Calculated properties

r²SCAN+rVV10 run on OH-terminated α-cristobalite SiO2(101) with 4.9 OH nm⁻² as single silanols, reaction O-Al(iBu)2* + H2O → O-Al(iBu)(OH)* + isobutane (co-reactant's ligand exchange; following O-H* + Al(iBu)3 → O-Al(iBu)2* + isobutane; the grafted Al is bonded to one O and one OH of the surface), lateral cell size 1.63 nm² (remark: charges from the smooth valence density) finished: Bader charge on the reacting Al atom in the transition state = 2.38 e, Bader charge on the reacting C atom in the transition state = -0.63 e
r²SCAN+rVV10 with HSE06 band edges run on alpha-GeSe, point defect Bi_Se (remark: spin-orbit coupling matters here, and is left out; this method missed its lab check) finished: (+1/-1) thermodynamic transition level above the valence band edge = 0.28 eV, (+1/-1) thermodynamic transition level below the conduction band edge = 1.08 eV
r²SCAN+rVV10 run on free sheet of graphene, etch step O2(g) → 2 O (each on 2 C) (O2 breaking its O-O bond), A = 1.30 nm² per surface cell finished: difference in zero-point energy between the transition state and the adsorbed state (TS minus adsorbed) = 0.00 eV, ZPE correction to the transition-state energy (vs. separated reactants) = 0.01 eV, ZPE correction to the adsorption energy before reaction = 0.01 eV, zero-point energy correction to the reaction energy, from separated reactants to product = 0.07 eV
RPBE//rev-vdW-DF2 run on reaction Ru(Me-amd)2(CO)2* → Ru(Me-amd)2(CO)* + CO* on Al-terminated RuAl(100) precovered with 13.6 H per nm², 1.61 nm² cell, Me-amd: N,N'-dimethylacetamidinate (remark: the barrier may be far too high, as the path may not begin at the reactant's lowest pose; the saddle is mainly another motion than the bond's breaking) finished: intrinsic activation energy of the surface step, from the adsorbed reactant = 1.60 eV, ETS relative to the gas-phase reactant = 0.69 eV, transition-state energy relative to that on the clean surface, both referenced to the gas phase = -0.27 eV
r2SCAN run on non-crystalline In–Ga–Zn oxide with [In]:[Ga]:[Zn] = 2:1:3, Zn atom (bonded to 5 O; 3.17 Å from the defect) at interstitial H (charge -1; as H on metal; nearest metals In at 1.8 Å, Ga at 1.9 Å, Zn at 2.5 Å, Zn at 3.2 Å and In at 3.3 Å) (remark: not checked against measurements; a learned potential made the glass; usually not the lowest form at this charge; includes a lasting rearrangement of the glass; without the cell's charged background, about 0.2 eV higher per unit of positive charge; with the core hole its sign may differ) finished: initial-state chemical shift of the Zn 1s binding energy from its mean in the defect-free film = 0.11 eV, initial-state Zn 1s core-level binding energy shift relative to the same atom in the defect-free structure = -0.04 eV
r²SCAN+rVV10 run on regular Si-N bond near the nitrided SiO2/4H-SiC interface on the polar faces, 0.3 Å into the amorphous SiO2 from interface 1, the Si face, (0001), of 4H-SiC against nitrided SiO2, total charge 0, reaction: among the atoms of Si-N + HCl, a step that breaks Si-C and Cl-H and forms Si-Cl, Si-C and N-H (remark: one path at one site in one model; a more direct path may be much lower; more than one step, with one saddle converged; the reactants have a lower arrangement; not checked against measurements) finished: energy barrier from the initial state to the transition state = 0.35 eV
a mean-field microkinetic model on RPBE//rev-vdW-DF2 (worse than guessing on published processes) run on thermal ALD of NiSi on Ni/Si-terminated NiSi(010) (axes b < a < c) from NiCp2, then SiHCl3, then H2, doses: 10 Pa for 2 s then 100 Pa for 10 s then 100 Pa for 10 s, with 5 s purges (remark: this model missed its lab check; may include a sideways shift of the top layer, which this method favours; growth from the precursor alone may be false; the model has no sink for the precursor's carbon, so any that stays limits growth; some by-products' volatility is assumed; saturation is unsure, as dense layers rebuild the surface; no growth of NiSi; that may be false, as this functional puts deposition too far uphill) finished: net Ni atom uptake per ALD cycle at 100 °C = 0.00 atoms/nm², net Si atom uptake per ALD cycle at 100 °C = 0.00 atoms/nm², net Ni atom uptake per ALD cycle at 200 °C = 0.00 atoms/nm², net Si atom uptake per ALD cycle at 200 °C = 0.00 atoms/nm², net Ni atom uptake per ALD cycle at 300 °C = 0.014 atoms/nm², net Si atom uptake per ALD cycle at 300 °C = 0.0071 atoms/nm²
PBEsol + Landauer transport run on oxygen at a Σ5 coincidence-site-lattice symmetric tilt boundary in fcc Ir, (310) plane and [001] tilt axis, at interstitial sites, 1.07 atoms nm⁻² of solute (remark: the same calculation in r2SCAN missed its lab check on pure metals' clean boundaries; may not be converged) finished: added area-specific resistance vs. the undoped boundary = -0.050 fΩ m²
r²SCAN+rVV10 run on clean AlAs(110) surface, reaction As4(g) → As4* (adsorption of a growth species), lateral cell size 1.36 nm² finished: change in the cell's outward dipole (with the molecule adsorbed, from the slab before adsorption) = 0.30 e Å
harmonic transition-state theory on optB88-vdW//rev-vdW-DF2 run on surface reaction NH3(ads) + I(ads) → NH2(ads) + HI(ads) on Mo(321) bearing 6.3 preadsorbed I per nm², lateral cell area: 1.11 nm² (remark: the same calculation in rev-vdW-DF2 missed its lab check on clean surfaces' barriers) finished: log10 of the forward rate constant in site⁻¹ s⁻¹ at 200 °C and unit coverages = -7.8, log10 of the forward rate constant in site⁻¹ s⁻¹ at 300 °C and unit coverages = -4.3, log10 of the forward rate constant in site⁻¹ s⁻¹ at 400 °C and unit coverages = -1.8
HSE06 on HSE06+D3(BJ) geometries run on non-crystalline HfO2 on top of a single MoS2 monolayer, O atom (bonded to 3 Hf at 1.97 to 2.20 Å; 2.1 Å from the defect's centre; 3.3 Å into the amorphous HfO2 from the interface) at an O vacancy (charge 0; 4.2 Å into the amorphous HfO2 from the interface) in a stack (remark: one small model of the interface) finished: ground-state intrinsic atomic orbital (IAO) charge on the oxygen atom = -0.74 e
r2SCAN run on titanium substituting for cobalt at the Σ5 (310)[001] symmetric tilt grain boundary in fluorite CoSi2, substitutional at the most open Co site, one solute per 0.89 nm² (remark: not checked against measurements; it has split into two defects; the solute relaxes over 1 Å off that site) finished: segregation energy from its most stable form, off the lattice sites beside an empty Co site, in bulk CoSi2 (negative if bound) = -2.42 eV
HISS run on 3C-SiC, point defect Au_Si, total magnetic moment 2 μB for q = -1 and 1 μB for q = -2 (remark: the spin is unsure; such values missed their lab check) finished: reorganization energy in charge state -1, from the optimized geometry of charge state -2 = 0.28 eV, SHR in charge state -1, from the geometry of charge state -2 = 5.5, effective mode energy in charge state -1, one-dimensional -1/-2 configuration coordinate = 41 meV, reorganization energy in charge state -2, from the optimized geometry of charge state -1 = 0.28 eV, SHR in charge state -2, from the geometry of charge state -1 = 5.4, effective mode energy in charge state -2, one-dimensional -1/-2 configuration coordinate = 42 meV
rev-vdW-DF2 run on a-InGaZnO4 (6.9 OH/nm²), band of the Ga-O stretch of OH bonded to Ga and W (mixed with the antisymmetric W-F stretch of F bonded to W; Ga-F stretch of F bonded to Ga and W; one mode per cell) at the reacting site before the step O-WF5* + H2O → O-WF4(OH)* + HF (earlier: WF6 binds at O-H and loses F as HF), A_cell = 1.2 nm² (remark: such values missed their lab check in r2SCAN+rVV10; one small patch, and a learned potential made the glass) finished: band position (harmonic approximation) = 557 cm-1
r²SCAN on HSE06 geometries run on baddeleyite-type HfO2, Zr_Hf-O_i pair, charge -1, spin 1/2, about C1 symmetry, nucleus: Zr with 8 O at 2.06 to 2.38 Å, part of the defect, 2.35 Å from the atom with the most spin (remark: this charge is never the stable one) finished: ⁹¹Zr quadrupole coupling constant CQ = -34.3 MHz, N↑ − N↓ in the atom's Voronoi cell = -0.005 electrons
HSE06+D3(BJ) run on V_O + N near the interface of amorphous SiO2 on single-layer MoS2, depth in a-SiO2 = 1.8 Å, relative to interface 1 (remark: one site in one model; shallow levels aren't counted) finished: energetically favoured charge state with the Fermi level at the valence-band maximum of single-layer MoS2 = 0.00 e, energetically most favourable defect charge with the Fermi level at the CB edge of a single MoS2 layer = -1 e
DD-r²SCAN run on β-Si3N4 [P63/m, No. 176], V_N-H_i pair, N site with Si coordination number 3 and average bond distance 1.73 Å, supercell moment 1 μB for charge +1, 0 μB for charge 0, metastable atomic arrangement for charge 0 (remark: one charge is never the lowest (negative U); a lower electronic state was found; such values missed their lab check) finished: reorganization energy in charge state +1, from the optimized geometry of charge state 0 = 1.48 eV, SHR in charge state +1, from the geometry of charge state 0 = 37, effective mode energy in charge state +1, one-dimensional +1/0 configuration coordinate = 36 meV, reorganization energy in charge state 0, from the optimized geometry of charge state +1 = 1.61 eV, SHR in charge state 0, from the geometry of charge state +1 = 31, effective mode energy in charge state 0, one-dimensional +1/0 configuration coordinate = 47 meV
PBE0-D3(BJ)/SMD//B3LYP-D4 run on wet-etch step in which aqueous F⁻ breaks the Si-O bond of the SiO2 cluster model SiF3-OSiH3, with 1 more explicit water and 1 M etchant, adduct-forming associative path (remark: this method missed its lab check; with so few waters the separated reactants lie too high, so the etchant seems too reactive) finished: G_rel of the reactant complex (RC) at 25 °C, with the infinitely separated reactants set to zero = 27.7 kJ/mol, Gibbs energy change from the separated reactants to the first intermediate (adduct) at 25 °C = -46.9 kJ/mol, Gibbs free energy ΔG at 25 °C of the second transition state, in which the Si–F bond forms and hydrogen is transferred, referenced to infinitely separated reactants = 21.6 kJ/mol, ΔG of the second intermediate vs. separated reactants (adduct, 25 °C) = -47.6 kJ/mol, Gibbs energy ΔG of transition state 3 (hydrogen transfer step) with respect to infinitely separated reactants at 25 °C = 5.4 kJ/mol, ΔG(INT3, adduct) vs. separated reactants at 25 °C = -24.1 kJ/mol
r2SCAN run on non-crystalline In–Ga–Zn oxide with [In]:[Ga]:[Zn] = 5:1:3, O atom (bonded to 4 In; to 4 In and 1 Zn without the defect; 3.51 Å from the defect) at an O vacancy holding one H (charge -1; as H on metal; the missing O was bonded to 2 In and 2 Zn; nearest metals In at 1.7 Å, In at 2.0 Å, Zn at 2.3 Å, Zn at 2.9 Å and Ga at 3.6 Å) (remark: such values missed their lab check; a learned potential made the glass; it may ionize in a larger cell; metals trap two of the electrons, and in HSE06 such forms are almost never as stable as charge +1; the sign means little, as η is near 1) finished: ¹⁷O quadrupolar coupling constant C_Q = -2.31 MHz, ηQ = 0.98
r²SCAN ΔSCF on r²SCAN+rVV10 geometries run on bare Co(0001) surface, N atom (bonded to H, C and N) of intact adsorbed benzotriazole, adsorbed at a surface density of 1.19 × 10¹⁴ per cm² (remark: its lab check passed, but had no case like this) finished: BE(N 1s) relative to the Fermi edge with single-line experimental calibration = 400.42 eV
RPBE//rev-vdW-DF2 run on the reaction Hf(CpH)(NH2)Cl* → Hf(CpH)Cl* + NH2* on Hf/N-terminated HfN(100) (remark: this method puts whole depositions too far uphill) finished: surface reaction energy ΔE, each adsorbate in its own cell = 0.76 eV
r2SCAN run on diffusion of W along the (11-21)[1-100] symmetric tilt GB in hcp Ru (remark: this method missed its lab check) finished: Q = E_f + Em along [1-100] (E_f = 0 if no defect must form) = 3.27 eV, Q = E_f + Em along [11-2-6] (E_f = 0 if no defect must form) = 3.27 eV, change in diffusion activation energy from bulk to boundary (direction of lowest activation energy) = -1.99 eV, activation enthalpy of s·δ·Dgb relative to volume diffusion, lowest-energy direction = -2.17 eV
r²SCAN-D4//ωB97X-D3(BJ) run on gas-phase ligand-exchange reaction SiH2(CH3)2 + BH3 → SiH3CH3 + BH2CH3 (remark: not checked against measurements) finished: heat of reaction ΔH at 298 K = -15.6 kJ/mol
G0W0@ωB97X-D3(BJ)//ωB97X-D3(BJ) run on gaseous MoCl5(NHMe2), name: pentachloro(dimethylamine)molybdenum (remark: not checked against measurements) finished: IE of occupied level 19, numbered from the top with degenerate levels merged = 18.0 eV, IE of occupied level 20, numbered from the top with degenerate levels merged = 22.2 eV, IE of occupied level 21, numbered from the top with degenerate levels merged = 23.8 eV, IE of occupied level 22, numbered from the top with degenerate levels merged = 24.3 eV, IE of occupied level 23, numbered from the top with degenerate levels merged = 24.8 eV, IE of occupied level 24, numbered from the top with degenerate levels merged = 25.4 eV
PBEsol ΔSCF on HSE06 geometries run on all-amorphous Al2O3-on-InGaZnO4 stack, Zn atom (bonded to 5 O at 1.94 to 2.29 Å; 3.4 Å from the defect's centre; 0.5 Å into the amorphous InGaZnO4 from the interface) at C on O's site with added H (charge +5; 2.7 Å into the amorphous InGaZnO4 from the interface) in a stack (remark: atoms' shifts narrowly missed their lab check; one small model of the interface; includes a wider rearrangement of the stack; atoms move off their sites) finished: Zn 2p binding energy shift relative to the average inside the defect-free amorphous InGaZnO4 = 1.53 eV, initial-state (IS) core-level shift ΔEIS of Zn 2p, with the mean binding energy inside the defect-free amorphous InGaZnO4 taken as zero = 1.37 eV, final-state term in ΔEB(Zn 2p), taking the interior mean of the defect-free amorphous InGaZnO4 as zero = 0.16 eV
r²SCAN+rVV10 run on clean Si(001)-2×1, band of the umbrella of CH3 bonded to Si (one mode per cell) at the reacting site after the step SiH3CH3(g) → SiH2CH3* + H* (at neighbouring atoms of two dimers in one row (bare Si and bare Ge)), 2.4 nm² cell (remark: not checked against measurements; the product may have lower forms) finished: IR intensity per cell with the field normal to the surface = 2.1 km/mol
r2SCAN run on amorphous In-Ga-O with In:Ga = 1:2, Ga atom (bonded to 5 O; 3.14 Å from the defect) at interstitial H (charge -1; as H on metal; nearest metals Ga at 1.5 Å, Ga at 2.5 Å, Ga at 3.0 Å, Ga at 3.1 Å and Ga at 3.3 Å) (remark: such values missed their lab check; a learned potential made the glass; usually not the lowest form at this charge) finished: C_Q (e²qQ/h) of ⁷¹Ga = -13.4 MHz, ηQ = 0.55
r2SCAN run on non-crystalline In–Ga–Zn oxide with [In]:[Ga]:[Zn] = 2:3:1, O atom (bonded to 3 Ga; to 2 Ga and 1 Zn without the defect; 3.79 Å from the defect) at an O vacancy holding two H (charge 0; as two H on metals; the missing O was bonded to 1 In and 2 Ga; nearest metals In at 1.9 Å, Ga at 2.0 Å, Ga at 2.5 Å, Ga at 3.2 Å and Ga at 3.6 Å) (remark: such values missed their lab check; a learned potential made the glass; includes a lasting rearrangement of the glass; the sign means little, as η is near 1) finished: ¹⁷O quadrupolar coupling constant C_Q = -3.78 MHz, ηQ = 0.97
rev-vdW-DF2 run on bare Au(111), ordered monolayer of the alcohol C4H10O (R-OH → RO* + ½ H2, R = butyl), 4.58 molecules per nm², 1 per cell (remark: this kind of calculation missed its lab check; such changes were mostly too negative; without the herringbone reconstruction) finished: work-function modification Δϕ due to the coating = -0.92 eV
G0W0@ωB97X-D3(BJ)//ωB97X-D3(BJ) run on gaseous OsO2F2, name: difluorodioxoosmium (remark: not checked against measurements) finished: IE of occupied level 1, numbered from the top with degenerate levels merged = 10.7 eV, IE of occupied level 2, numbered from the top with degenerate levels merged = 13.8 eV, IE of occupied level 3, numbered from the top with degenerate levels merged = 14.2 eV, IE of occupied level 4, numbered from the top with degenerate levels merged = 14.8 eV, IE of occupied level 5, numbered from the top with degenerate levels merged = 14.9 eV, IE of occupied level 6, numbered from the top with degenerate levels merged = 15.2 eV
PBEsol on r²SCAN geometries run on excess B atom in non-crystalline Ta2N, starting positions at the largest voids, after relaxation, mean over sites (remark: the same calculation in r2SCAN missed its lab check; a learned potential made the glass; some hops end in hardly any well; an estimate, as the glass settled further at some sites; single hops understate the barrier to diffusion) finished: transition-state solution energy for the easiest hop, relative to bulk boron = 0.77 eV
RPBE//rev-vdW-DF2 run on the reaction CH3CH2OH* → CH2CH2OH* + H* on Rh(111) precovered with 1.9 (MeCp) per nm², 1.57 nm² cell (remark: the reactant is unbound in this method, so this means little) finished: intrinsic activation energy of the surface step, from the adsorbed reactant = 1.06 eV